[PBEsol] tetragonal LaZn₃Al (#107), +1.6% uniaxial strain along [110]: cell volume per atom = 19.3 Å^3/atom
[PET-MAD-S 1.6 (machine-learned potential)] orthorhombic WTeO₆ (#65), -0.8% biaxial strain in the (100) plane: cell volume per atom = 14.5 Å^3/atom